formula & symmetry & case & functional & remark & result & experiment \\
\hline
hexagonal FeSe & - & - & GGA-PBE & - & lattice constant a 3.836 Å; lattice constant c 5.028 Å & a = 3.617, c = 5.88 Å (NiAs type) \\
GeSi4C5 & R3m & at 10 GPa & GFN1-xTB (tight binding) & - & volume 11.1 Å³ per atom & - \\
3R-MoS2 & R3m & - & GFN1-xTB (tight binding) & doubtful: it relaxed to a cell whose proportions differ from the given one's by over 8% & computed band gap 1.05 eV & - \\
NiPdGe₂ & Pmn2₁ & +1% uniaxial strain along [100], other dimensions held & GGA-PBEsol & - & mean distance to the nearest neighbour 2.413 Å; shortest distance from Ge to its first shell of neighbours 2.405 Å; longest distance from Ge to its first shell of neighbours 2.901 Å & - \\
TeMoO₆ & Pmm2 & - & GGA-PBEsol & doubtful & density of states within about 0.2 eV of the Fermi level 0.126 states/eV per atom & - \\
SrCsBr₃ & Pnma & -1.5% uniaxial strain along [010] & GGA-PBEsol & - & lattice constant a 8.417 Å; lattice constant b 11.48 Å; lattice constant c 8.140 Å; density 3.887 g/cm³; mean distance to the nearest neighbour 3.105 Å; shortest distance from Br to its first shell of neighbours 2.969 Å & - \\
CuBr-IV & - & - & PBE0 & - & computed smallest direct gap 2.602 eV & CuBr (zincblende, F-43m): band gap = 2.98 eV \\
TaVC₂ & P4/mmm & - & optB86b-vdW & - & density of states within about 0.2 eV of the Fermi level 0.511 states/eV per atom; mean Fermi velocity 5.117 10⁵ m/s; shear modulus (Hill average) 220.0 GPa; Young's modulus (Hill average) 536.0 GPa; elastic constant C11 608.8 GPa; elastic constant C12 226.8 GPa & - \\